## monoclinic HfO2 in P21/c, yttrium-for-hafnium substitution complexed with a hydrogen interstitial defect, ground-state configuration in each charge state
DFT (r2SCAN) results
remark: the pair may not be bound; not checked against measurements
relaxation volume ΔV_rel of the -2 charge state, Fermi energy at the valence band edge: 11.7 Å3
relaxation volume in charge state -2 with the Fermi level at the conduction band minimum: 9.9 Å3
dΔE_f/dε for (001) in-plane biaxial strain (positive in tension), q = -2, εF = 0 at the VBM: -194 meV/%
dE_f/dε (uniaxial stress ∥ [100], tensile ε > 0, q = -2, EF = E_VBM): -138 meV/%

## diamond-cubic Ge in Fd-3m, gallium substitutional complexed with a fluorine interstitial defect, ground-state configuration in each charge state
DFT (r2SCAN) results
relaxation volume ΔV_rel of the 0 charge state: 16.9 Å3
minimum dE_f/dε over defect orientations for biaxial tensile strain in the (001) plane, charge state 0: -99 meV/%
maximum dE_f/dε over defect orientations for biaxial tensile strain in the (001) plane, charge state 0: -99 meV/%
strain derivative of the defect formation energy for uniaxial stress along [110] (tensile strain positive), charge state 0, minimum over defect orientations: -80 meV/%
dE_f/dε for uniaxial stress ∥ [110] (ε > 0 in tension, q = 0, max. over orientations): -18 meV/%

## zincblende GaAs in F-43m, oxygen-for-arsenic substitution complexed with a silicon-for-arsenic substitution, ground-state configuration in each charge state
hybrid DFT (HSE06) results
relaxation volume ΔV_rel of the 0 charge state: -15.8 Å3
minimum dE_f/dε over defect orientations for biaxial tensile strain in the (001) plane, charge state 0: 76 meV/%
maximum dE_f/dε over defect orientations for biaxial tensile strain in the (001) plane, charge state 0: 93 meV/%
strain derivative of the defect formation energy for uniaxial stress along [110] (tensile strain positive), charge state 0, minimum over defect orientations: -1 meV/%
dE_f/dε for uniaxial stress ∥ [110] (ε > 0 in tension, q = 0, max. over orientations): 79 meV/%

## bixbyite In2O3, fluorine-for-oxygen substitution complexed with a gallium-for-indium substitution, ground-state configuration in each charge state
DD-r²SCAN results
remark: not checked against measurements
relaxation volume ΔV_rel of the +1 charge state, Fermi energy at the valence band edge: -6.2 Å3
relaxation volume in charge state +1 with the Fermi level at the conduction band minimum: -0.5 Å3
minimum dE_f/dε over defect orientations for biaxial tensile strain in the (001) plane, q = +1, EF at the VBM: 61 meV/%
(dE_f/dε_∥)_max over orientations, (001) biaxial strain, tension positive, q = +1, EF = E_VBM: 79 meV/%
rate of change of the formation energy with uniaxial-stress tensile strain along [110], q = +1, Fermi energy at the valence band edge, lowest value over orientations: 16 meV/%
max. dE_f/dε over orientations (uniaxial stress ∥ [110], tensile ε > 0, q = +1, EF = E_VBM): 34 meV/%

## 4H-SiC in P63mc, boron-for-silicon substitution complexed with a vanadium-for-silicon substitution, ground-state configuration in each charge state
DD-r²SCAN results
remark: not checked against measurements
relaxation volume ΔV_rel of the 0 charge state: -4.5 Å3
slope of the defect formation energy versus biaxial strain in the (001) plane (tensile positive) for charge state 0: 104 meV/%
strain derivative of the defect formation energy for uniaxial stress along [100] (tensile strain positive), charge state 0, minimum over defect orientations: 35 meV/%
dE_f/dε for uniaxial stress ∥ [100] (ε > 0 in tension, q = 0, max. over orientations): 45 meV/%

## zincblende GaP, arsenic-for-phosphorus substitution complexed with a phosphorus vacancy, lowest-energy state along the hop path
DFT-PBEsol results
remark: not checked against measurements
relaxation volume ΔV_rel of the +1 charge state, Fermi energy at the valence band edge: -3.6 Å3
relaxation volume in charge state +1 with the Fermi level at the conduction band minimum: -7.0 Å3

## rhombohedral LaAlO3, chromium-for-aluminum substitution, ground-state configuration in each charge state
hybrid DFT (HSE06) results
remark: rough, as the host's stress is far from linear; not checked against measurements
relaxation volume ΔV_rel of the +2 charge state, Fermi energy at the valence band edge: 1.4 Å3
relaxation volume in charge state +2 with the Fermi level at the conduction band minimum: -1.5 Å3

## cubic diamond (C), sulfur substitutional complexed with a hydrogen interstitial defect, ground-state configuration in each charge state
hybrid DFT (HSE06) results
relaxation volume ΔV_rel of the 0 charge state: 10.3 Å3
minimum dE_f/dε over defect orientations for biaxial tensile strain in the (001) plane, charge state 0: -626 meV/%
maximum dE_f/dε over defect orientations for biaxial tensile strain in the (001) plane, charge state 0: -486 meV/%
strain derivative of the defect formation energy for uniaxial stress along [110] (tensile strain positive), charge state 0, minimum over defect orientations: -469 meV/%
dE_f/dε for uniaxial stress ∥ [110] (ε > 0 in tension, q = 0, max. over orientations): -151 meV/%

## Si-I, gold substitutional complexed with an iron interstitial defect, ground-state configuration in each charge state
DFT (r2SCAN) results
remark: the spin is unsure
relaxation volume ΔV_rel of the -1 charge state, Fermi energy at the valence band edge: 6.4 Å3
relaxation volume in charge state -1 with the Fermi level at the conduction band minimum: 9.3 Å3
minimum dE_f/dε over defect orientations for biaxial tensile strain in the (001) plane, q = -1, EF at the VBM: -55 meV/%
(dE_f/dε_∥)_max over orientations, (001) biaxial strain, tension positive, q = -1, EF = E_VBM: -39 meV/%
rate of change of the formation energy with uniaxial-stress tensile strain along [110], q = -1, Fermi energy at the valence band edge, lowest value over orientations: -35 meV/%
max. dE_f/dε over orientations (uniaxial stress ∥ [110], tensile ε > 0, q = -1, EF = E_VBM): -2 meV/%

## wurtzite GaN in P63mc, Sc on Ga's site next to interstitial Be, in its lowest form at each charge
DFT (r2SCAN) results
remark: not checked against measurements
relaxation volume ΔV_rel of the +2 charge state, Fermi energy at the valence band edge: 12.9 Å3
relaxation volume in charge state +2 with the Fermi level at the conduction band minimum: 24.4 Å3
dΔE_f/dε for (001) in-plane biaxial strain (positive in tension), q = +2, εF = 0 at the VBM: -286 meV/%
rate of change of the formation energy with uniaxial-stress tensile strain along [100], q = +2, Fermi energy at the valence band edge, lowest value over orientations: -107 meV/%
max. dE_f/dε over orientations (uniaxial stress ∥ [100], tensile ε > 0, q = +2, EF = E_VBM): -76 meV/%

## cubic TiC in Fm-3m, bound S–vacancy pair, with the vacancy on the C site,, S at a site neighboring 6 Ti
DFT (r2SCAN) results
remark: rough, from a coarse k-mesh
relaxation volume: 8.7 Å3

## β-Ga2O3 in C2/m, calcium-for-gallium substitution complexed with an oxygen vacancy, ground-state configuration in each charge state
hybrid DFT (HSE06) results
remark: not checked against measurements
relaxation volume ΔV_rel of the +2 charge state, Fermi energy at the valence band edge: 5.5 Å3
relaxation volume in charge state +2 with the Fermi level at the conduction band minimum: 20.3 Å3

## w-AlN, yttrium-for-aluminum substitution complexed with a nitrogen vacancy, ground-state configuration in each charge state
DFT (r2SCAN) results
remark: not checked against measurements
relaxation volume ΔV_rel of the 0 charge state: 9.9 Å3
slope of the defect formation energy versus biaxial strain in the (001) plane (tensile positive) for charge state 0: -188 meV/%
strain derivative of the defect formation energy for uniaxial stress along [100] (tensile strain positive), charge state 0, minimum over defect orientations: -90 meV/%
dE_f/dε for uniaxial stress ∥ [100] (ε > 0 in tension, q = 0, max. over orientations): -21 meV/%

## zincblende ZnS in F-43m, aluminum-for-zinc substitution complexed with a zinc vacancy, ground-state configuration in each charge state
hybrid DFT (HSE06) results
remark: not checked against measurements
relaxation volume ΔV_rel of the -1 charge state, Fermi energy at the valence band edge: -8.5 Å3
relaxation volume in charge state -1 with the Fermi level at the conduction band minimum: -18.7 Å3
minimum dE_f/dε over defect orientations for biaxial tensile strain in the (001) plane, q = -1, EF at the VBM: 26 meV/%
(dE_f/dε_∥)_max over orientations, (001) biaxial strain, tension positive, q = -1, EF = E_VBM: 36 meV/%
rate of change of the formation energy with uniaxial-stress tensile strain along [110], q = -1, Fermi energy at the valence band edge, lowest value over orientations: 10 meV/%
max. dE_f/dε over orientations (uniaxial stress ∥ [110], tensile ε > 0, q = -1, EF = E_VBM): 18 meV/%

## alpha-quartz SiO2, gallium-for-silicon substitution complexed with a copper interstitial defect, ground-state configuration in each charge state
DD-r²SCAN results
remark: not checked against measurements
relaxation volume ΔV_rel of the 0 charge state: 21.8 Å3
slope of the defect formation energy versus biaxial strain in the (001) plane (tensile positive) for charge state 0: -110 meV/%
strain derivative of the defect formation energy for uniaxial stress along [100] (tensile strain positive), charge state 0, minimum over defect orientations: -58 meV/%
dE_f/dε for uniaxial stress ∥ [100] (ε > 0 in tension, q = 0, max. over orientations): -27 meV/%

## cubic MgO in Fm-3m, palladium interstitial defect, lowest-energy state along the hop path
DFT (r2SCAN) results
remark: not checked against measurements
relaxation volume ΔV_rel of the +2 charge state, Fermi energy at the valence band edge: 31.3 Å3
relaxation volume in charge state +2 with the Fermi level at the conduction band minimum: 50.9 Å3

## anatase (TiO2), lanthanum interstitial defect, lowest-energy state along the hop path
hybrid DFT (HSE06) results
remark: a rival form or path lies close; not checked against measurements
relaxation volume ΔV_rel of the +3 charge state, Fermi energy at the valence band edge: 40.0 Å3
relaxation volume in charge state +3 with the Fermi level at the conduction band minimum: 39.3 Å3

## wurtzite BeO, potassium interstitial defect, lowest-energy state along the hop path
DFT (r2SCAN) results
remark: not checked against measurements
relaxation volume ΔV_rel of the +1 charge state, Fermi energy at the valence band edge: 25.9 Å3
relaxation volume in charge state +1 with the Fermi level at the conduction band minimum: 33.8 Å3

## α-quartz GeO2, fluorine-for-oxygen substitution complexed with an yttrium-for-germanium substitution, ground-state configuration in each charge state
DFT (r2SCAN) results
remark: not checked against measurements
relaxation volume ΔV_rel of the 0 charge state: 17.0 Å3
slope of the defect formation energy versus biaxial strain in the (001) plane (tensile positive) for charge state 0: -58 meV/%
strain derivative of the defect formation energy for uniaxial stress along [100] (tensile strain positive), charge state 0, minimum over defect orientations: -48 meV/%
dE_f/dε for uniaxial stress ∥ [100] (ε > 0 in tension, q = 0, max. over orientations): 12 meV/%

## cubic Sc2O3 in Ia-3, zirconium-for-scandium substitution complexed with a zirconium-for-scandium substitution, ground-state configuration in each charge state
DFT (r2SCAN) results
remark: the pair may not be bound; not checked against measurements
relaxation volume ΔV_rel of the +2 charge state, Fermi energy at the valence band edge: 4.7 Å3
relaxation volume in charge state +2 with the Fermi level at the conduction band minimum: 7.4 Å3
minimum dE_f/dε over defect orientations for biaxial tensile strain in the (001) plane, q = +2, EF at the VBM: -62 meV/%
(dE_f/dε_∥)_max over orientations, (001) biaxial strain, tension positive, q = +2, EF = E_VBM: -56 meV/%
rate of change of the formation energy with uniaxial-stress tensile strain along [110], q = +2, Fermi energy at the valence band edge, lowest value over orientations: -25 meV/%
max. dE_f/dε over orientations (uniaxial stress ∥ [110], tensile ε > 0, q = +2, EF = E_VBM): -20 meV/%

## A-type La2O3, hafnium-for-lanthanum substitution complexed with an yttrium-for-lanthanum substitution, ground-state configuration in each charge state
DD-r²SCAN results
remark: not checked against measurements
relaxation volume ΔV_rel of the +1 charge state, Fermi energy at the valence band edge: -10.5 Å3
relaxation volume in charge state +1 with the Fermi level at the conduction band minimum: -10.0 Å3
dΔE_f/dε for (001) in-plane biaxial strain (positive in tension), q = +1, εF = 0 at the VBM: 238 meV/%
rate of change of the formation energy with uniaxial-stress tensile strain along [100], q = +1, Fermi energy at the valence band edge, lowest value over orientations: 42 meV/%
max. dE_f/dε over orientations (uniaxial stress ∥ [100], tensile ε > 0, q = +1, EF = E_VBM): 51 meV/%

## wurtzite ZnO, copper-for-zinc substitution complexed with a gallium-for-zinc substitution, ground-state configuration in each charge state
DD-r²SCAN results
remark: not checked against measurements
relaxation volume ΔV_rel of the 0 charge state: 0.8 Å3
slope of the defect formation energy versus biaxial strain in the (001) plane (tensile positive) for charge state 0: 0 meV/%
strain derivative of the defect formation energy for uniaxial stress along [100] (tensile strain positive), charge state 0, minimum over defect orientations: -4 meV/%
dE_f/dε for uniaxial stress ∥ [100] (ε > 0 in tension, q = 0, max. over orientations): 3 meV/%

## m-ZrO2, chlorine-for-oxygen substitution complexed with an yttrium-for-zirconium substitution, ground-state configuration in each charge state
DD-r²SCAN results
remark: not checked against measurements
relaxation volume ΔV_rel of the -1 charge state, Fermi energy at the valence band edge: 11.1 Å3
relaxation volume in charge state -1 with the Fermi level at the conduction band minimum: 10.8 Å3

## bixbyite Y2O3, cobalt interstitial defect, lowest-energy state along the hop path
DFT-PBEsol results
remark: not checked against measurements
relaxation volume ΔV_rel of the +1 charge state, Fermi energy at the valence band edge: 3.9 Å3
relaxation volume in charge state +1 with the Fermi level at the conduction band minimum: 8.0 Å3